First-principles data

GdBaO2 [No. 166], (11-20) surface plane, 3.5 Å film by SevenNet-l3i5 (machine-learned potential) -> surface formation energy 0.26 J/m²
LuFrS2 [No. 166], (11-20) surface plane, 4.0 Å film by PET-MAD-S 1.6 (machine-learned potential) -> surface formation energy 0.30 J/m²
Sr2OTe [No. 63], (110) surface plane, 12.2 Å film by HISS+SOC (remark: doubtful: it includes the strain energy of another functional's geometry) -> surface formation energy 0.66 J/m²
BaSrCl4 [R-3m], (11-20) surface, 7.5 Å film by PBEsol+D3(BJ) (remark: doubtful: it includes the strain energy of another functional's geometry) -> surface formation energy 0.49 J/m²
HfZrTi2N4 [P4mm], (110) surface, 8.8 Å film by r2SCAN -> surface formation energy 1.48 J/m²
NiZrSi2 [No. 63], (001) surface plane, 7.6 Å film by r2SCAN -> surface formation energy 1.59 J/m²
Pb4Cd2S3Se3 [C2/m], (010) surface, 6.2 Å film by HISS+SOC (remark: doubtful: it includes the strain energy of another functional's geometry) -> surface formation energy 0.51 J/m²
AuY6Se5 [No. 12], (010) surface plane, 6.1 Å film by PET-MAD-S 1.6 (machine-learned potential) -> surface formation energy 0.86 J/m²
SnAg2S2Se [No. 36], (100) surface plane, 12.2 Å film by PET-MAD-S 1.6 (machine-learned potential) -> surface formation energy 0.18 J/m²
MoTa5 [No. 12], (100) surface plane, 19.6 Å film by r2SCAN -> surface formation energy 2.74 J/m²
Al3Ni7 [No. 12], (010) surface plane, 3.6 Å film by MEAM (force field) -> surface formation energy 1.73 J/m²
RhZrAs [No. 62], (010) surface plane, 3.9 Å film by MACE-MPA-0 (machine-learned potential) -> surface formation energy 1.56 J/m²
Al2Ca3Ge4 [No. 12], (110) surface plane, 3.8 Å film by BLYP (remark: doubtful: it includes the strain energy of another functional's geometry) -> surface formation energy 0.61 J/m²
CoTa [No. 194], (10-10) surface plane, 8.6 Å film by PET-OMat-S (machine-learned potential) -> surface formation energy 2.60 J/m²
BiAsS3 [No. 62], (001) surface plane, 13.0 Å film by r2SCAN -> surface formation energy 0.16 J/m²
Ru2CoAl3 [P4/nmm], (100) surface, 6.2 Å film by PBEsol -> surface formation energy 2.52 J/m²